BeSiAs2(010) slab (space group Pmc2_1) by r2SCAN meta-GGA => ionization energy 5.15 eV
ZrGe2Si (space group Cmcm) by r2SCAN meta-GGA => cell volume per atom 17.8 Å3/atom
Ra2VO2N2H (space group Pnma) by HSE06 hybrid DFT => theoretical smallest direct gap 4.44 eV
Mo3Ge (space group P4/nmm) by r2SCAN meta-GGA => incompressibility 232 GPa